DFT results

At the r²SCAN+SOC level, Pb₂SeTe [R3̄m] (remark: doubtful: it includes the strain energy of another functional's geometry) shows an E − E(Imma ordering) of -13.79 meV atom⁻¹.
At the optB88-vdW level, SnPtS₄ [P4̄m2] shows an E − E(Imma ordering) of -3.345 meV atom⁻¹.
At the DFT (r2SCAN) level, Zr2SeS [P21/m] (remark: doubtful: it includes the strain energy of another functional's geometry) shows an E − E(Imma ordering) of -14.68 meV atom⁻¹.